Calculated properties

an extra Mo atom in amorphous Hf2Si2O5N2, charge 0, mean over cells' lowest sites by PBEsol on r2SCAN geometries (remark: not checked against measurements; a learned potential made the glass; this method may prefer other sites) → dissolution energy relative to bulk Mo 3.05 eV, solution energy relative to a free molybdenum atom -4.07 eV
bare Ta(110), band of the bend of CH bonded to two C and Ta (mixed with the C-C stretch of CH bonded to two C and Ta; bend of CH bonded to two C and two Ta; the higher in wavenumber of 2 such; one mode per cell) at the reacting site after the step RuCp2 → Ru(C5H5)* + C5H5*, 1.2 nm² cell by r2SCAN+rVV10 (remark: such values missed their lab check in r2SCAN+rVV10; the product may have lower forms) → harmonic frequency 1314 cm^-1
aqueous cleavage of the Si-H bond of SiH2(CH3)-H (a cluster model of hydrogen-rich SiC or SiCO) by water, adduct-free direct route in pure H₂O, 3 explicit waters in addition to the reactants by ωB97M-V/C-PCM//B3LYP-D4 (remark: this method missed its lab check) → ΔG_RC relative to isolated reactants (T = 25 °C) 23.3 kJ mol⁻¹, relative Gibbs free energy of the TS for Si–O formation, Si–H cleavage and 4 H transfers at 25 °C (separated reactants = 0) 145.4 kJ mol⁻¹, product-complex free energy at 25 °C, referenced to the free reactants -51.7 kJ mol⁻¹
monoclinic HfO2 [P21/c], Ta on Hf's site next to interstitial H, net spin 1 μB at charge +1 and 0 μB at charge 0, in a metastable form at charge +1 by r2SCAN meta-GGA (remark: one charge is never the lowest (negative U); from an extrapolated curve; such values missed their lab check) → reorganization energy in charge state 0, from the optimized geometry of charge state +1 3.15 eV
SiCl4 adsorbed on the Si-terminated Mo3Si(110) surface precovered with 8.9 Si atoms/nm², simulation cell of 1.35 nm² in the surface plane by r2SCAN+rVV10//rev-vdW-DF2 (remark: the same calculation in rev-vdW-DF2 missed its lab check on clean surfaces) → chemisorption or physisorption energy (negative if bound) -0.49 eV, change in E_ads with respect to the pristine surface (positive = less strongly bound) -0.02 eV
SiH3CH3 adsorbed on Si-terminated MnP-type RhSi(011) (axes b < a < c) precovered with 4.4 PF3 per nm², simulation cell of 1.58 nm² in the surface plane by optB88-vdW//rev-vdW-DF2 (remark: the same calculation in rev-vdW-DF2 missed its lab check on clean surfaces) → chemisorption or physisorption energy (negative if bound) -0.43 eV
fcc Ir(111) / melt-quenched Ti3SiN4 (≈ 10 Å) / fcc Ir(111) trilayer, lowest-energy configuration among 3 small samples, ordered bottom → top, parallel close-packed directions, leads aligned to each other by GGA-PBEsol (remark: the same calculation in r2SCAN missed its lab check; a learned potential made the glass; the film has at least partly crystallized) → W_sep (rigid) at the weakest rigid cut 4.32 J m-2, work of separation with relaxation, at the weakest rigid cut 4.15 J m-2, rigid-cut work of separation, lower Ir/Ti3SiN4 5.46 J m-2, rigid W_sep between the Ti3SiN4 and the upper Ir 4.67 J m-2
reaction Mo(acac)3* + O* → Mo(CH3C(O)CC(CH3)O)(acac)2* + OH* on Mo(110) precovered with 6.8 O per nm², 1.75 nm² cell, acac: acetylacetonate by rev-vdW-DF2 (remark: close to its periodic image, so may depend on the cell's size) → C-H separation at the saddle point for the dissociating bond 1.60 Å, r(H···O) of the newly forming bond in the transition structure 1.12 Å, magnitude of the imaginary vibrational wavenumber at the saddle point, slab kept rigid 801 cm^-1, q_ads(TS), net Bader charge -2.91 e, ZPE(TS) − ZPE(reactant state) -0.19 eV
scission of surface-bound Al(CH3)2Cl into surface-bound Al(CH3)Cl and CH3 on Rh(100) by rev-vdW-DF2 (remark: this method puts whole depositions too far uphill) → ΔE_r (each adsorbed species calculated separately) -0.38 eV
Re [P63/mmc], in tension along [2-1-10], other stresses relaxed by r2SCAN meta-GGA (remark: in r2SCAN the structure is unstable, or nearly so, even before it's strained; the structure may change to another form before the highest stress) → elastic strain energy per atom under a tensile strain of 15.6% 211.3 meV/atom, elastic strain energy per atom under a tensile strain of 16.2% 221.7 meV/atom, elastic strain energy per atom under a tensile strain of 17.5% 241.2 meV/atom
wurtzite GaN [P63mc], nearest-neighbor Zn_Ga–Mg_Ga pair, charge -1, spin 1/2, about C1 symmetry, nucleus: N with 2 Ga at 1.92 to 1.93 Å, 1 Zn at 2.06 Å and 1 Mg at 2.10 Å, with the most spin by PBEsol on HSE06 geometries → a_iso(¹⁴N) 9.91 MHz, nitrogen-14 anisotropic hyperfine parameter (A∥ − a)/2 16.4 MHz, ¹⁴N quadrupole coupling constant e²qQ/h 1.92 MHz, integrated spin magnetization in the atom's Voronoi volume 0.351 electrons
lithium and phosphorus co-doped GaN, hexagonal BN-like polymorph with planarity enforced, 12.5% and 12.5% of cation sites respectively, fully relaxed, single Ga36Li6P6N48 SQS by r2SCAN+rVV10 → cell volume per cation 21.37 Å^3, ratio of the c to the a lattice parameter 1.409
dimerized Si(100) slab (2×1 reconstruction, one terminal H per dimer atom), band of the Si-H stretch of SiH bonded to three Si (4 modes per cell) at the reacting site before the step Si-H* + Mo(NtBu)2(NMe2)2 → Si-Mo(NtBu)2(NMe2)* + HNMe2, lateral cell size 1.2 nm² by GGA-PBEsol → average length of the stretching bonds 1.506 Å
reaction Al(C2H5)2(acac)* → Al(C2H5)2* + acac* on Al/Cu-terminated η2-CuAl(001) (axes b < c < a), acac: acetylacetonate by r2SCAN+rVV10//rev-vdW-DF2 (remark: the same calculation in rev-vdW-DF2 missed its lab check; no saddle, and the path may rise further) → maximum energy along the proposed reaction path, relative to the adsorbed reactant 1.47 eV, highest energy on the proposed pathway, relative to the vapor-phase reactant -0.97 eV
argutite (GeO2), nearest-neighbor Si_Ge–Ga_Ge pair, global-minimum configuration found for each charge state by HSEsol (remark: one charge would lose its carrier to a band; not checked against measurements) → (0/+1) donor level above the valence band -0.07 eV, shift per unit pressure of the (+1/0) defect level measured from the valence band edge, E_T − E_V -8 meV/GPa, pressure dependence of the (+1/0) level depth below E_C, d(E_C − E_T)/dP 60 meV/GPa
dangling orbital on arsenic back-bonded to one In and two Ga atoms close to where Al2O3 meets the In0.5Ga0.5As(110) surface, 1.0 Å into the In0.5Ga0.5As from interface 1, the upper (110) face of In0.5Ga0.5As against Al2O3, total charge 0, reaction: As• + NH3 → As-NH2 + H by HISS + transition-state theory with a kT/h prefactor (remark: one path at one site in one model; the released atom ends up bonded, not free; an end point may not be fully relaxed; more than one step, with one saddle converged; not checked against measurements) → log10(k_reverse [s⁻¹]) at 125 °C, incl. ZPE 1.6, log10(k_reverse [s⁻¹]) at 400 °C, incl. ZPE 6.4
the reaction CH3C(O)O* + O* → CH2C(O)O* + OH* on Ir(100) by harmonic transition-state theory on optB88-vdW//rev-vdW-DF2 (remark: the same calculation in rev-vdW-DF2 missed its lab check on barriers; the barrier may be too low, as DFT didn't follow the whole path) → log₁₀(k_−1/s⁻¹), reverse step, per site with θ = 1 for each reacting adsorbate, T = 300 °C 3.2
Sn substituted at the Zr position in non-crystalline Zr41Si11N48, mean across local environments, one per site by r2SCAN meta-GGA (remark: not checked against measurements; a learned potential made the glass) → site-substitution energy against elemental bulk Sn and Zr 4.29 eV
amorphous Ga-Zn oxide (Ga:Zn = 1:2), Ga atom (bonded to 4 O; 2.66 Å from the defect) at interstitial H (charge -1; as a hydroxyl; nearest metals Zn at 2.2 Å, Zn at 2.4 Å, Zn at 2.4 Å, Zn at 2.5 Å and Zn at 2.6 Å) by LAK on r2SCAN geometries (remark: such values missed their lab check; a learned potential made the glass; metals trap two of the electrons, and in HSE06 such forms are almost never as stable as charge +1; includes a lasting rearrangement of the glass) → ⁷¹Ga C_Q 15.4 MHz
Nb [Im-3m], isolated 1.17 nm thick (110) slab, thickness: 5 atomic layers, adsorbate: H (ordered, top side only), coverage: 6.4 atoms/nm² by r2SCAN meta-GGA → relaxed interlayer distance between layers 1 and 2 from the top 2.299 Å, relaxed interlayer distance between layers 2 and 3 from the top 2.328 Å, relaxed interlayer distance between layers 3 and 4 from the top 2.346 Å
B and La co-doped wurtzite AlN (8.33% and 8.33% of cation sites, respectively), σ = 0, Al40B4La4N48 SQS (one configuration), homogeneous P reversal, wurtzite → h-BN-like → inverted wurtzite by DFT-LDA (remark: the same calculation in r2SCAN+rVV10 missed its lab check; real films switch at far lower fields) → intrinsic coercive field from the maximum slope of the switching path, forward 32.1 MV/cm, E_c,int from the path's maximum slope, backward direction 34.7 MV/cm
wurtzite ZnO [P63mc], S on O's site next to a vacancy of Zn, charge -1, spin 1/2, about Cs symmetry, nucleus: Zn with 3 O at 1.95 to 1.96 Å and 1 S at 2.30 Å, 2.3 Å from the atom with the most spin, mean of 2 alike by HSE06 hybrid DFT (remark: this charge is never the stable one; the isotropic part lacks core polarization) → ⁶⁷Zn Fermi contact parameter a -7.44 MHz, ⁶⁷Zn anisotropic hyperfine constant b (A∥ = a + 2b) 2.23 MHz
near-interface N_O in an a-HfO2/a-InGa3Zn2O8 stack, layer: amorphous InGa3Zn2O8, distance from interface 1: 0.1 Å, bonded atoms: 2 Hf + 1 In by r2SCAN meta-GGA (remark: one site in one model; the glass itself may hold the carrier; includes a wider rearrangement of the stack; not converged with the cell's size; the same calculation in HSE06 missed its lab check) → thermodynamic transition level ε(+5/+4) relative to the valence band maximum of amorphous InGa3Zn2O8 1.07 eV, thermodynamic transition level ε(+4/+3) relative to the valence band maximum of amorphous InGa3Zn2O8 1.25 eV
bare Al(111) surface, F atom (bonded to C; one of 2 alike) of intact adsorbed CF2, adsorption density 0.91 nm⁻² by PBEsol ΔSCF on r2SCAN+rVV10 geometries (remark: not checked against measurements; at best metastable, as a reacted form is lower) → BE(F 1s) + Φ(adsorbate-free surface) − BE(F 1s, F bonded to C in CF2 gas) -5.68 eV
corundum (Al2O3), nearest-neighbor Mg_Al–C_O pair, charge -1, spin 1, about C1 symmetry, nucleus: O with 4 Al at 1.85 to 2.00 Å, 2.66 Å from the atom with the most spin by r2SCAN on HSE06 geometries (remark: in a test radical the isotropic part was over 25% off the all-electron value) → isotropic hyperfine parameter a for ¹⁷O -11.1 MHz, electron–nuclear dipolar coupling constant T for ¹⁷O (A∥ = A_iso + 2T) -3.94 MHz
amorphous In-Zn oxide (In:Zn = 2:1), O atom (neighbours Zn at 1.92 Å (which has 3 O), In at 2.14 Å (6 O), In at 2.16 Å (4 O), Zn at 2.16 Å (4 O); 2.55 Å from the defect) at an O vacancy with one H 2.6 Å away (charge 0; as H on metal; the missing O was bonded to 3 In and 1 Zn; the metals nearest to the vacant site are In at 1.8 Å, Zn at 1.9 Å, In at 2.2 Å, In at 2.7 Å and In at 3.4 Å) by HSE06 on r2SCAN geometries (remark: not checked against measurements; a learned potential made the glass; the structure isn't a minimum in HSE06; it may ionize in a larger cell; this form is never the stable one in HSE06) → ¹⁷O isotropic hfcc -38.3 MHz, ¹⁷O HFC tensor principal value of least magnitude -29.6 MHz, principal ¹⁷O hyperfine coupling constant of intermediate magnitude -29.8 MHz, ¹⁷O hyperfine tensor eigenvalue of greatest magnitude -55.6 MHz
transition state in the aqueous oxidation of the Si-Ge bond of Si(GeH3)3-GeH3 (a cluster model of SiGe) by H2O2 with HCl, 3 further explicit waters, etchant at 1 mol/L, its parts already together, one-step oxidation; at this point: Si-O forms, Ge-O forms, Si-Ge breaks, O-O breaks and 2 H transfers by ωB97M-V/SMD//B3LYP-D4 (remark: probably too high, as this functional overestimates saddles with a long O-O bond) → Wiberg bond index of the Si–Ge bond to the leaving group 0.77, intrinsic atomic orbital (IAO) charge on the Si center 0.07 e, IAO charge on the leaving Ge 0.35 e, bond order (Wiberg) of the nascent Si–O bond 0.20
diamond-cubic Ge [Fd-3m], interstitial Fe, at the measured lattice, charge +1, spin 3/2, about C3v symmetry, nucleus: Ge with 4 Ge at 2.44 to 2.45 Å, 4.73 Å from the atom with the most spin, mean of 3 alike by DD-PBE0 on HSE06 geometries (remark: the isotropic part lacks core polarization) → ⁷³Ge isotropic HF parameter a -1.32 MHz, uniaxial part (A∥ − A_iso)/2 of the Ge-73 hyperfine tensor -0.12 MHz
Y interstitial in amorphous SiOCN with an H content of 11%, +1 charge state, Fermi level at the middle of the gap, averaged over supercells using the most stable site in each by PBEsol on r2SCAN geometries (remark: not checked against measurements; the glass is a bond-switching model) → dissolution energy relative to bulk Y -1.28 eV, solution energy relative to a free yttrium atom -5.89 eV
PdSi [Pnma], isolated [010] nanowire with a diameter of 0.87 nm, made, 14 atoms per unit cell, composition Pd7Si7 by r2SCAN meta-GGA (remark: not checked against measurements) → per-atom excess energy E_exc vs. bulk (0 K) 0.747 eV/atom, effective surface energy γ_eff at 0 K (excess energy per nominal area) 1.77 J m-2
wurtzite AlN [P63mc], Pt_Al, net magnetization 1 μB (q = +2), 2 μB (q = +1) by HISS (remark: such values missed their lab check) → photon energy of vertical emission on electron capture at charge +2, if radiative 4.95 eV, vertical optical ionization energy, electron to the conduction band, initial charge state +1 6.38 eV, vertical luminescence energy for valence-band hole capture, initial defect charge +1 0.24 eV, vertical excitation energy from the VBM to the defect level, initial charge state +2 1.67 eV
interstitial H near the interfaces of Hf0.5Zr0.5O2 over SiO2 on Si(001), 3.1 Å into the amorphous Hf0.5Zr0.5O2 from interface 2, the first interface of SiO2 with Hf0.5Zr0.5O2, bonded to 1 O at charge +1, bonded to 2 Hf + 1 Zr at charge -1 by HSE06 hybrid DFT (remark: one site in one model; a metastable level; the H stays a proton, with its electrons on the stack's own atoms; this method missed its lab check; includes rebonding) → total mass-weighted displacement, 0/-1 19.1 amu^½ Å